Within optB88-vdW//rev-vdW-DF2, I* on chd-precovered Ru(0001) (1.9 chd nm⁻²) (1.59 nm² cell, chd: 1,3-cyclohexadiene) (remark: the same calculation in rev-vdW-DF2 missed its lab check on clean surfaces) is found to have an adsorption energy (negative values indicate binding) of -3.58 eV.
Within ωB97M-V//r2SCAN+rVV10, PH3 on bare Ge(111)-(2×2) featuring adatoms and rest atoms (coverage 0.60 × 10¹⁴ cm⁻², molecular state) (remark: the same calculation in r2SCAN+rVV10 missed its lab check) is found to have an E_ads (negative for stable adsorption) of -0.38 eV.
Within r2SCAN+rVV10, SiH2(NEt2)2 adsorbed on fluorinated bixbyite Y2O3(111), with 3.1 bridging F per nm² (coverage 0.52 per nm², intact) (remark: not checked against measurements) is found to have an E_ads (negative for stable adsorption) of -2.03 eV.
Within r2SCAN+rVV10//rev-vdW-DF2, SiH2Cl2 adsorbed on Co/Si-terminated CoSi(100) precovered with 3.2 Me-amd per nm² (1.56 nm² cell, Me-amd: N,N'-dimethylacetamidinate) (remark: the same calculation in rev-vdW-DF2 missed its lab check on clean surfaces; it may split as it lands; the layer has a lower arrangement that the search missed; the slab's lower magnetic state isn't used) is found to have an adsorption energy (negative values indicate binding) of -0.48 eV.
Ni(dmap)2 adsorbed on Ni/Si-terminated NiSi(111) (dmap: 1-dimethylamino-2-propoxide) was studied in rev-vdW-DF2 (remark: this method missed its lab check; some starts fell apart, so it may be short-lived), where its adsorption energy (negative values indicate binding) equals -4.71 eV and its formation energy E_f with respect to solid nickel and gaseous CH4, H2O, NH3 and H2 equals 5.10 eV.
single Cl atom on RuSi (CsCl type) (110) terminated by both Ru and Si, with 6.2 preadsorbed P per nm² (periodic surface cell of 0.97 square nanometres) was studied in optB88-vdW//rev-vdW-DF2 (remark: the same calculation in rev-vdW-DF2 missed its lab check on clean surfaces; the surface itself rearranges), where its adsorption energy (negative values indicate binding) equals -3.08 eV and its ΔE_ads relative to the clean surface (positive = weaker adsorption) equals -0.09 eV.
Within rev-vdW-DF2, the Al[N(CH3)2]3 adsorbate on the Al-terminated Ni2Al3(10-11) slab (remark: this method missed its lab check) is found to have an adsorption energy (negative values indicate binding) of -3.16 eV and a formation energy taking Al(s), CH4(g), NH3(g) and H2(g) as the reference states of 1.81 eV.
Within r2SCAN+rVV10//rev-vdW-DF2, (CH3)2NNH2 adsorbed on the MeCp-precovered Rh(111) surface (1.9 MeCp/nm²) (periodic surface cell of 1.57 square nanometres) (remark: the same calculation in rev-vdW-DF2 missed its lab check on clean surfaces; the slab's lower magnetic state isn't used) is found to have an adsorption energy (negative values indicate binding) of -1.46 eV.
Ru(tmm)(CO)3 adsorbed on Al-terminated RuAl(100) precovered with 5.0 C2H5 per nm² (1.61 nm² cell, tmm: trimethylenemethane) was studied in r2SCAN+rVV10//rev-vdW-DF2 (remark: the same calculation in rev-vdW-DF2 missed its lab check on clean surfaces), where its adsorption energy (negative values indicate binding) equals -0.42 eV.
AlI3(ads) on (Al,Co)-terminated CoAl(110) with CH2CHCH2(ads) already present at 3.3 nm⁻² (periodic surface cell of 0.91 square nanometres) was studied in optB88-vdW//rev-vdW-DF2 (remark: the same calculation in rev-vdW-DF2 missed its lab check on clean surfaces), where its adsorption energy (negative values indicate binding) equals -1.92 eV.
trisilylamine adsorbed on GaN(0001), with OH on three in four of the top Ga atoms and H2O on the rest (coverage 0.95 per nm², intact) was studied in ωB97M-V//r2SCAN+rVV10 (remark: not checked against measurements; the slab has an unscreened polarization field; the surface is metastable, as it has a lower form), where its E_ads (negative for stable adsorption) equals -0.54 eV.
Within optB88-vdW//rev-vdW-DF2, MoO2Br2 adsorbed on Mo(321) already carrying 10.8 O adatoms per square nanometre (periodic surface cell of 1.11 square nanometres) (remark: the same calculation in rev-vdW-DF2 missed its lab check on clean surfaces; the layer rearranges into a higher form than its reference, and a lower one may exist) is found to have an adsorption energy (negative values indicate binding) of -3.38 eV.
Within r2SCAN+rVV10, InMe3 adsorbed on Si(111), with one F on each top Si atom (coverage 0.87 × 10¹⁴ cm⁻², molecular state) (remark: not checked against measurements; an idealized termination) is found to have an E_ads (negative for stable adsorption) of -0.36 eV.
Al(CH3)3 adsorbed on Al/Ni-terminated NiAl(110) precovered with 3.2 PF3 per nm² (0.94 nm² cell) was studied in RPBE//rev-vdW-DF2 (remark: the same calculation in rev-vdW-DF2 missed its lab check on clean surfaces; it may split as it lands), where its adsorption energy (negative values indicate binding) equals 1.26 eV and its ΔE_ads relative to the clean surface (positive = weaker adsorption) equals 1.21 eV.
Within RPBE//rev-vdW-DF2, Al(C2H5)2I adsorbed on Al/Cu-terminated η2-CuAl(001) (axes b < c < a) (remark: the same calculation in rev-vdW-DF2 missed its lab check) is found to have an adsorption energy (negative values indicate binding) of -0.69 eV and a formation energy taking Al(s), CH4(g), HI(g) and H2(g) as the reference states of 1.54 eV.
Ta(NMe2)5 adsorbed on chlorinated monoclinic HfO2(-111), with 2.3 terminal Cl and 6.9 bridging Cl per nm² (coverage 0.76 per nm², intact) was studied in RPBE-D3//r2SCAN+rVV10 (remark: not checked against measurements), where its E_ads (negative for stable adsorption) equals -0.73 eV.
Within ωB97M-V//r2SCAN+rVV10, O2 adsorbate on a bare m-WO3(001) slab (coverage 0.92 × 10¹⁴ cm⁻², molecular state) (remark: not checked against measurements) is found to have an E_ads (negative for stable adsorption) of -0.25 eV.
Within RPBE-D3//r2SCAN+rVV10, SiH2(NEt2)2 adsorbed on bare Cu2O(111) (coverage 0.81 × 10¹⁴ cm⁻², molecular state) (remark: not checked against measurements; at best metastable, as a reacted form is lower in r2SCAN+rVV10) is found to have an E_ads (negative for stable adsorption) of -2.09 eV.
HBr on GaAs(110) with every top Ga capped by one OH and every top As capped by one H (coverage 0.74 × 10¹⁴ cm⁻², molecular state) was studied in RPBE-D3//r2SCAN+rVV10 (remark: not checked against measurements; the surface is metastable, as it has a lower form; at best metastable, as a reacted form is lower in r2SCAN+rVV10), where its E_ads (negative for stable adsorption) equals -0.26 eV.
SiH2I2 adsorbed on bare AlN(10-10) (coverage 1.08 per nm², intact) was studied in rev-vdW-DF2//r2SCAN+rVV10 (remark: not checked against measurements; at best metastable, as a reacted form is lower in r2SCAN+rVV10), where its E_ads (negative for stable adsorption) equals -2.99 eV.
WOF adsorbed on Si-terminated tetragonal WSi2(112) precovered with 9.6 F per nm² (1.24 nm² cell) was studied in optB88-vdW//rev-vdW-DF2 (remark: the same calculation in rev-vdW-DF2 missed its lab check on clean surfaces; the surface itself rearranges; the layer rearranges into a higher form than its reference, and a lower one may exist; may include a further rebuilding of the surface), where its adsorption energy (negative values indicate binding) equals -5.40 eV and its ΔE_ads relative to the clean surface (positive = weaker adsorption) equals 0.39 eV.
Within vdW-DF2, H2(ads) on clean Pd(111) (coverage 0.95 × 10¹⁴ cm⁻², molecular state) (remark: the same calculation in r2SCAN+rVV10 missed its lab check; at best metastable, as a reacted form is lower in r2SCAN+rVV10) is found to have an E_ads (negative for stable adsorption) of -0.07 eV.
Within r2SCAN+rVV10//rev-vdW-DF2, Al(C2H5)3 adsorbed on Al-terminated Al3Ti(110) precovered with 7.1 Br per nm² (1.4 nm² cell) (remark: the same calculation in rev-vdW-DF2 missed its lab check on clean surfaces; the surface itself rearranges; the layer has a lower arrangement that the search missed; the search may have missed a lower arrangement of the layer; may include a further rebuilding of the surface) is found to have an adsorption energy (negative values indicate binding) of -0.77 eV.
Cl/Mo3Si(110) (adatom, Si-terminated surface, preadsorbed F at 17.7 nm⁻²) (periodic surface cell of 1.35 square nanometres) was studied in rev-vdW-DF2 (remark: this method missed its lab check on clean surfaces; the surface itself rearranges; the layer rearranges into a higher form than its reference, and a lower one may exist), where its adsorption energy (negative values indicate binding) equals -2.27 eV and its ΔE_ads relative to the clean surface (positive = weaker adsorption) equals 1.08 eV.